Calculated properties

transition-state theory on r2SCAN+rVV10 gives the reaction O-[C4H12NSi]* + Mo(NtBu)2(NMe2)2 → O-Mo(NtBu)2(NMe2)* + [C4H12NSi]NMe2 (Mo(NtBu)2(NMe2)2 = bis(tert-butylimido)bis(dimethylamido)molybdenum) at a full inhibitor layer of bis(dimethylamino)dimethylsilane (bound by SiMe2(NMe2)2 + H* → SiC4H12N* + C2H7N; 2.1 per nm²) on amorphous SiO2 with 4.1 OH per nm² (1.45 nm² cell, gas at 10 Pa) (remark: not checked against measurements; from a constrained structure, not a true saddle; one patch of a glass that a learned potential made; the slab has a lower form; with estimated vibrations) a log10 of the prefactor of the reaction from the adsorbed state in s⁻¹ (250 °C) of 7.8 and a log10 of the rate constant of the reaction from the adsorbed state in s⁻¹ (250 °C) of -12.1.
transition-state theory on r2SCAN+rVV10 gives the reaction SiMe3(NMe2) → SiC4H12N* + CH3* (SiMe3(NMe2) = (dimethylamino)trimethylsilane) on bare Mo(110) (1.12 nm² cell, gas at 10 Pa) (remark: this method missed its lab check on sticking probabilities; with estimated vibrations) a log10 of the prefactor of the reaction from the adsorbed state in s⁻¹ (250 °C) of 11.0 and a log10 of the rate constant of the reaction from the adsorbed state in s⁻¹ (250 °C) of 6.7.
transition-state theory on r2SCAN+rVV10 predicts that the reaction Ti(NMe2)4 → Ti(NMe2)3* + NMe2* (Ti(NMe2)4 = tetrakis(dimethylamido)titanium) on amorphous HfO2 with 6.7×10¹⁴ OH/cm² (1.19 nm² cell, gas at 10 Pa) (remark: this method missed its lab check on sticking probabilities; a lower path may exist; includes a rearrangement of the surface; one patch of a glass that a learned potential made; with estimated vibrations) has a log10 of the prefactor of the reaction from the adsorbed state in s⁻¹ (250 °C) of 12.6 and a log10 of the rate constant of the reaction from the adsorbed state in s⁻¹ (250 °C) of 2.4.
transition-state theory on r2SCAN+rVV10 predicts that the reaction HfCp2Cl2 → Hf(C5H5)2Cl* + Cl* (HfCp2Cl2 = dichlorobis(cyclopentadienyl)hafnium) on amorphous WO3 with 4.1 OH per nm² (a model of tungsten's native oxide) (1.46 nm² cell, gas at 10 Pa) (remark: this method missed its lab check on sticking probabilities; a lower path may exist; one patch of a glass that a learned potential made; with estimated vibrations) has a log10 of the prefactor of the reaction from the adsorbed state in s⁻¹ (250 °C) of 11.7 and a log10 of the rate constant of the reaction from the adsorbed state in s⁻¹ (250 °C) of 9.0.
transition-state theory on r2SCAN+rVV10 predicts that the reaction MoCl5 → MoCl4* + Cl* at a full inhibitor layer of benzenethiol (bound by PhSH + OH* → C6H5S* + H2O; 2.7 per nm²), less one molecule per cell, on amorphous Al2O3 with 7.2×10¹⁴ OH/cm² (1.11 nm² cell, gas at 10 Pa) (remark: not checked against measurements; one patch of a glass that a learned potential made; the slab has a lower form; with estimated vibrations) has a log10 of the prefactor of the reaction from the adsorbed state in s⁻¹ (400 °C) of 13.2 and a log10 of the rate constant of the reaction from the adsorbed state in s⁻¹ (400 °C) of 7.0.
transition-state theory on r2SCAN+rVV10 predicts that the reaction [C5H14NSi]* + SiH(NMe2)3 → NMe2* + [C5H14NSi]SiH(NMe2)2* (SiH(NMe2)3 = tris(dimethylamino)silane) at a full inhibitor layer of (dimethylamino)trimethylsilane (bound by SiMe3(NMe2) → SiC5H14N* + ½ H2; 1.9 per nm²) on clean ruthenium (0001) surface (1.57 nm² cell, gas at 10 Pa) (remark: not checked against measurements; from a constrained structure, not a true saddle; with estimated vibrations) has a log10 of the prefactor of the reaction from the adsorbed state in s⁻¹ (250 °C) of 10.4 and a log10 of the rate constant of the reaction from the adsorbed state in s⁻¹ (250 °C) of -30.9.
transition-state theory on r2SCAN+rVV10 predicts that the reaction N-H* + MoCl5 → N-MoCl4* + HCl at a full inhibitor layer of pivalic acid (bound by tBuCOOH + NH2* → C5H9O2* + NH3; 3.4 per nm²) on non-crystalline Si3N4 with 4.3 surface NH2 and 4.3 surface NH per square nanometer (1.16 nm² cell, gas at 10 Pa) (remark: not checked against measurements; from a constrained structure, not a true saddle; its edge-sharing tetrahedra may be unusually reactive; one patch of a glass that a learned potential made; the slab has a lower form; with estimated vibrations) has a log10 of the prefactor of the reaction from the adsorbed state in s⁻¹ (400 °C) of 10.7 and a log10 of the rate constant of the reaction from the adsorbed state in s⁻¹ (400 °C) of -31.4.
transition-state theory on r2SCAN+rVV10 predicts that the reaction O-H* + MoCp2H2 → O-MoH2(C5H5)* + CpH (MoCp2H2 = bis(cyclopentadienyl)dihydridomolybdenum) on amorphous TiO2 with 4.1 OH per nm² (1.46 nm² cell, gas at 10 Pa) (remark: this method missed its lab check on sticking probabilities; a lower path may exist; one patch of a glass that a learned potential made; with estimated vibrations) has a log10 of the prefactor of the reaction from the adsorbed state in s⁻¹ (250 °C) of 11.6 and a log10 of the rate constant of the reaction from the adsorbed state in s⁻¹ (250 °C) of -2.2.
transition-state theory on r2SCAN+rVV10 predicts that the reaction [C4H9O3P]H* + Ru(EtCp)2 → [C4H9O3P]Ru(EtCp)* + EtCpH (Ru(EtCp)2 = bis(ethylcyclopentadienyl)ruthenium) at a full inhibitor layer of butylphosphonic acid (bound by BuPO3H2 + H* → PC4H10O3* + H2; 5.1 per nm²) on dimerized Si(100)-(2×1) surface saturated with one H atom per dimer atom (1.18 nm² cell, gas at 10 Pa) (remark: not checked against measurements; from a constrained structure, not a true saddle; with estimated vibrations) has a log10 of the prefactor of the reaction from the adsorbed state in s⁻¹ (250 °C) of 11.1 and a log10 of the rate constant of the reaction from the adsorbed state in s⁻¹ (250 °C) of -53.1.
transition-state theory on r2SCAN+rVV10 gives the reaction MoO2Cl2 → MoO2Cl* + Cl* at a full inhibitor layer of acetylacetone (enol) (bound by Hacac → C5H7O2* + ½ H2; 2.7 per nm²) on bare W(110) (1.48 nm² cell, gas at 10 Pa) (remark: not checked against measurements; from a constrained structure, not a true saddle; the top may be a constrained point on the way into the layer; with estimated vibrations) a log10 of the prefactor of the reaction from the adsorbed state in s⁻¹ (400 °C) of 12.2 and a log10 of the rate constant of the reaction from the adsorbed state in s⁻¹ (400 °C) of 6.8.
transition-state theory on r2SCAN+rVV10 gives the reaction HfCp2Cl2 → Hf(C5H5)2Cl* + Cl* (HfCp2Cl2 = dichlorobis(cyclopentadienyl)hafnium) at a full inhibitor layer of acetic acid (bound by AcOH → C2H3O2* + ½ H2; 6.7 per nm²), less one molecule per cell, on clean copper (111) surface (1.48 nm² cell, gas at 10 Pa) (remark: not checked against measurements; the inhibitors move aside, over an unknown barrier; with estimated vibrations) a log10 of the prefactor of the reaction from the adsorbed state in s⁻¹ (250 °C) of 12.6 and a log10 of the rate constant of the reaction from the adsorbed state in s⁻¹ (250 °C) of -2.7.
transition-state theory on r2SCAN+rVV10 gives the reaction Mo(MeCp)(CO)2(NO) → Mo(MeCp)(CO)2* + NO* (Mo(MeCp)(CO)2(NO) = dicarbonyl(methylcyclopentadienyl)(nitrosyl)molybdenum) on bare (100) face of TiN (1.16 nm² cell, gas at 10 Pa) (remark: this method missed its lab check on sticking probabilities; a structure isn't fully relaxed; with estimated vibrations) a log10 of the prefactor of the reaction from the adsorbed state in s⁻¹ (250 °C) of 13.2 and a log10 of the rate constant of the reaction from the adsorbed state in s⁻¹ (250 °C) of -2.7.